DFT results

Within DFT-PBEsol, NiSi2 on Si, type B, doped to 2.5 × 10²⁰ cm⁻³ is found to have a W_sep of 2.64 J m-2 and a Fermi-level penetration into the slab's own bands of 0.00 eV.